## one Al adatom at the triangular-microfaceted B step of the Ag(111) surface
transition-state theory on PBEsol with r2SCAN+rVV10's prefactor results
remark: the same calculation in r2SCAN+rVV10 missed its lab check on barriers; the adatom is metastable, as it's lower once it enters or rearranges the surface
rate per path of hopping along the step's foot (25 °C): 3.5e+07 s⁻¹
rate per path of hopping along the step's foot (100 °C): 3.5e+08 s⁻¹
rate per path of hopping along the step's foot (250 °C): 4.8e+09 s⁻¹
rate per path of hopping along the step's foot (400 °C): 2.1e+10 s⁻¹

## amorphous InGaZnO4 of low density (5.24 g/cm³), hydroxyl's O at interstitial H (charge -1; with two electrons trapped on metals)
HSE06 ΔSCF on r2SCAN geometries results
remark: a learned potential made the glass; without the cell's charged background, about 0.2 eV higher per unit of positive charge; some sites may ionize in a larger cell; some sites aren't minima in HSE06; most sites include a lasting rearrangement of the glass; most sites are probably less stable than at charge +1
core-level O 1s binding-energy shift (relative to its element's mean in the defect-free film, mean over 34 sites): 1.02 eV
core-level O 1s binding-energy shift (relative to its element's mean in the defect-free film, lowest of 34 sites): 0.00 eV
core-level O 1s binding-energy shift (relative to its element's mean in the defect-free film, highest of 34 sites): 1.76 eV

## bulk AlSb (F-43m) in which 1.56% of the antimony sites are occupied by silicon (impurity density 2.7×10²⁰ cm⁻³), neutral dopants in a periodic supercell, lattice constants fixed at the undoped r2SCAN+rVV10 values, without SOC
DFT-r2SCAN results
remark: the same calculation in HSE06 missed its lab check
optical effective mass (undoped host with as many holes in rigid bands): 0.400 m_e
unscreened plasma energy (undoped host with as many holes in rigid bands): 0.960 eV

## 4H-silicon carbide, Ga–C defect pair (Ga_Si–C_i), 4H polytype, charge 0, spin 1/2, on the quasi-cubic site of Si, about Cs symmetry, nucleus: C with 3 Si at 1.85 to 1.86 Å and 1 Ga at 1.96 Å, 2.86 Å from the atom with the most spin, mean of 2 alike
DFT-HSE06 results
isotropic ¹³C hyperfine coupling a: 8.27 MHz
axial ¹³C hyperfine coupling b (A∥ = a + 2b): 1.16 MHz
net spin on the atom (in its Voronoi cell): 0.009 electrons
net s spin on the atom (in its PAW sphere): 0.001 electrons
net p spin on the atom (in its PAW sphere): 0.004 electrons

## α-quartz SiO2(10-10) with 7.6 vicinal silanols per nm², ordered monolayer of the silanetriol C10H7F17O3Si (O-H* + R-Si(OH)3 → O-Si(OH)2R* + H2O, R = 1H,1H,2H,2H-perfluorodecyl), 3.82 molecules/nm², 1 per cell
optB88-vdW on rev-vdW-DF2 geometries results
remark: this kind of calculation missed its lab check; such changes were mostly too negative; the silanes aren't cross-linked
change in work function on coating (the step in the vacuum level, with no band bending): 2.07 eV

## bare Cu(110) substrate, ordered monolayer of the amine C4H11N (R-NH2 → RNH2*, R = butyl), 3.72 molecules/nm², 1 per cell
r2SCAN+rVV10 on rev-vdW-DF2 geometries results
remark: not checked against measurements; a thicker slab binds a little more weakly
reaction energy per molecule (from the uncoated surface and the gas, negative if favourable): -1.30 eV

## near-interface O interstitial in the m-HfO2(001)/a-SiO2 stack, 2.3 Å into the monoclinic HfO2 from interface 2, bonded to 3 Hf at charge 0, bonded to 3 Hf at charge -2
DFT-HSE06 results
remark: one site in one model; the defect moves or rebonds away from this site; this method missed its lab check
isotropic O-17 hyperfine coupling of the atom with the most spin (charge state -1): -62.3 MHz

## tantalum mononitride (P-62m), Ti dissolved, chemical-potential range limited by precipitation of the pure elements or by vacancies forming spontaneously, without other compounds as competing phases
PBEsol on r2SCAN geometries results
remark: not checked against measurements; may not be converged with the cell's size; this route is in doubt
equilibrium activation energy of diffusion as an interstitial, from its most stable site (Ta-rich): 10.52 eV
equilibrium activation energy of diffusion as an interstitial, from its most stable site (N-rich): 13.21 eV